Computed values

the isolated neutral Lu–Pb diatomic system (lowest-energy electronic solution found, interaction potential in units of the bare nucleus–nucleus Coulomb energy) was studied in scalar-relativistic r2SCAN (remark: not checked against measurements; lacks spin-orbit coupling, which matters here), where its screening function (1.2 Å apart) equals 0.00199, its screening function (1.3 Å apart) equals 0.00143, its screening function (1.4 Å apart) equals 0.00103, its screening function (1.5 Å apart) equals 0.000741, its screening function (1.6 Å apart) equals 0.000528 and its screening function (1.8 Å apart) equals 0.000257.